First-principles data

compound & space group & system & functional & remark & result \\
\hline
MnIr2Ni6 & P-1 & (001) surface, 10.8 Å film & HSE & not the ground state & density of states within about 0.2 eV of the Fermi level 0.315 states/eV per atom; spin polarisation near the Fermi level -1.85 %; largest spin moment on one atom 3.868 μB \\
Ti3Sn & I4/mmm & - & r²SCAN+D3(BJ) & - & density of states within about 0.2 eV of the Fermi level 1.017 states/eV per atom; mean Fermi velocity 2.462 10⁵ m/s \\
Ti5Te4(101) & I4/m & 13.8 Å thick film & vdW-DF3-opt1 & - & density of states within about 0.2 eV of the Fermi level 1.003 states/eV per atom \\
Ir2CoZn & - & film, in (110) orientation,, thickness: approx. 8 Å & HSE & - & density of states within about 0.2 eV of the Fermi level 0.471 states/eV per atom; spin polarisation near the Fermi level 2.11 %; largest spin moment on one atom 2.104 μB \\
Ti4C2O & C2/m & - & r²SCAN+D3(BJ) & - & density of states within about 0.2 eV of the Fermi level 0.381 states/eV per atom \\
CrRh2Te4 & C2/m & - & LDA & - & density of states within about 0.2 eV of the Fermi level 0.711 states/eV per atom; spin polarisation near the Fermi level -0.31 %; largest spin moment on one atom 2.469 μB \\
rock salt USb(001) & - & 12.2 Å thick film & LDA & - & density of states within about 0.2 eV of the Fermi level 3.588 states/eV per atom; spin polarisation near the Fermi level 84.63 %; largest spin moment on one atom 2.233 μB \\
TiWP2 & P-3m1 & - & TM & - & density of states within about 0.2 eV of the Fermi level 0.428 states/eV per atom; mean Fermi velocity 3.310 10⁵ m/s \\
TiMn2Al & Fm-3m & - & TM & doubtful & density of states within about 0.2 eV of the Fermi level 0.473 states/eV per atom; mean Fermi velocity 1.770 10⁵ m/s; spin polarisation near the Fermi level -87.45 %; largest spin moment on one atom 1.896 μB \\
MnAu2Ag6 & C2/m & - & GGA-PBEsol & - & density of states within about 0.2 eV of the Fermi level 0.344 states/eV per atom; largest spin moment on one atom 4.075 μB \\
Ru3RhPt2(11-20) & P3m1 & 4.1 Å thick film & HSE03 & doubtful & density of states within about 0.2 eV of the Fermi level 1.035 states/eV per atom \\
Ni6SnTe2(100) & I4mm & 5.6 Å thick film & r²SCAN & - & density of states within about 0.2 eV of the Fermi level 0.811 states/eV per atom \\